Calculated properties

Q: What does LAK on r2SCAN geometries give for an In atom (with a share of the trapped electrons; neighbours O at 2.05, 2.21, 2.23, 2.26 and 2.39 Å; nearest metal In at 2.83 Å; 3.67 Å from the defect) at interstitial H (charge -1; as a hydroxyl; nearest metals Ga at 2.5 Å, In at 2.7 Å, Zn at 3.0 Å, In at 3.4 Å and In at 3.5 Å) in amorphous InGaZnO4 (cooled at 270 K/ps) (remark: such values missed their lab check, which had only other elements; a learned potential made the glass; it may ionize in a larger cell; metals trap two of the electrons, and in HSE06 such forms are almost never as stable as charge +1)?
A: The ¹¹⁵In quadrupole coupling C_Q (eQV_zz/h) is -244 MHz and the asymmetry ηQ of the quadrupole coupling tensor is 0.24.